DD-PBE0 on HSE06 geometries predicts that a Ca–Mn defect pair (Ca(Ga)–Mn(Ga)) in hexagonal gallium nitride (charge 0, spin 3/2, about Cs symmetry, nucleus: Ga with 4 N at 1.94 to 2.03 Å, 3.15 Å from the atom with the most spin) has a quadrupole coupling eQVzz/h of ⁶⁹Ga of 19.8 MHz and a net spin on the atom (in its Voronoi cell) of 0.005 electrons.